Task: estimate the PBEsol+SOC result for FePd₆Zn₅ in C2/m, monoclinic.
Answer: DOS within ~0.4 eV of E_F 0.439 states/eV per atom, largest single-site spin moment (m_max) 3.091 μ_B and largest orbital moment magnitude on any atom 0.065 μ_B

Q: What does GGA-PBEsol give for a neutral Mg vacancy (site 1 of 2) in Mg4ZrNb3N8 in R-3m (32-atom cell) (remark: doubtful: the average over energy may be far from the value at the Fermi level itself, and can even change the other way)?
A: The DOS within ~0.4 eV of E_F is 0.236 states/eV per atom.

Q: What does GGA-PBEsol give for Ba₂In₃Ga₄Sn in P-4m2, tetragonal?
A: The DOS within ~0.4 eV of E_F is 0.338 states/eV per atom.

Q: What does r²SCAN give for Zr₃TiTa₆Si₈ in P1, triclinic?
A: The DOS within ~0.4 eV of E_F is 0.347 states/eV per atom and the mixing enthalpy with respect to P21/c Ti₂Ta₃Si₄ and P21/c Zr₂Ta₃Si₄ is 2.747 meV atom⁻¹.